First-principles data

- amorphous Ga-Zn mixed oxide with a molar Ga-to-Zn ratio of 1:2, Zn atom (bonded to 4 O; 2.91 Å from the defect) at an O vacancy holding one H (charge -1; as H on metal; the missing O was bonded to 2 Ga and 2 Zn; nearest metals Ga at 1.8 Å, Zn at 2.6 Å, Zn at 2.8 Å, Zn at 3.3 Å and Zn at 3.4 Å): DFT (r2SCAN) (remark: not checked against measurements; a learned potential made the glass; metals trap two of the electrons, and in HSE06 such forms are almost never as stable as charge +1; includes a lasting rearrangement of the glass; without the cell's charged background, about 0.2 eV higher per unit of positive charge; with the core hole its sign may differ) Zn 1s binding energy shift in the initial-state approximation, relative to the Zn mean in the pristine film 0.50 eV, initial-state Zn 1s core-level shift (CLS) from the same atom's binding energy in the pristine structure 0.47 eV
- H-free a-SiO_xC_y with 9 at.% C (cell composition Si₄₂C₁₀O₆₄), one NH3 molecule, deepest energy well in a single cell, centered 2.31 Å from the closest atom of the undisturbed matrix, with a closest contact of 2.00 Å between N and Si: rev-vdW-DF2 on r²SCAN+rVV10 geometries (remark: not checked against measurements; the glass is a bond-switching model; for the intact gas, which may also react with the glass) E_sol (vs. free gas, < 0 if bound) -1.07 eV
- Mo(CO)₄ adsorbed on the Mo (110) facet: rev-vdW-DF2 (remark: this method missed its lab check) energy of formation from Mo(s), CH₄(g), H₂O(g) and H₂(g) 3.47 eV
- an O vacancy near the interface of monoclinic ZrO2(001) on amorphous SiO2, 5.9 Å into the monoclinic ZrO2 from interface 1, at a site bonded to 3 Zr: hybrid DFT (HSE06) (remark: one site in one model) net magnetic moment (spin only) in charge state 0 0.00 μ_B, closest Zr–Zr distance across the vacancy at charge 0 3.31 Å
- 14-cation-layer α-Al₂O₃(011̄2) slab (corundum, R3̄c) in vacuum, clean slab, indexed to a 4.8 × 4.8 × 13.0 Å bulk cell: r²SCAN+rVV10 (remark: not checked against measurements; the k-mesh can miss a band edge) average ionization potential of the two surfaces 6.58 eV, electron affinity χ (two-surface average) 1.73 eV, calculated band-gap energy (counting any surface states) 4.86 eV
- the gas-phase dissociation RhCp(N2)⁻ → RhCp⁻ + N2: ωB97M-V//ωB97X-D3(BJ) (remark: not checked against measurements) 0 K dissociation energy 1.17 eV
- gaseous WI3, name: tungsten triiodide: PBE0-D3(BJ)//ωB97X-D3(BJ) (remark: not checked against measurements) vertical ionization energy 7.65 eV, EA_ad 2.33 eV
- gaseous BH2(NHMe), name: (methylamino)borane: CCSD(T)//ωB97X-D3(BJ) vertical ionization energy 10.38 eV